[HSE] Ga5Al2As2Sb5 (space group P1), neutral Ga vacancy (site 2 of 5), 28-atom cell, from the pure elements (remark: doubtful: it includes the strain energy of another functional's geometry): defect formation enthalpy ΔHf = 3.4 eV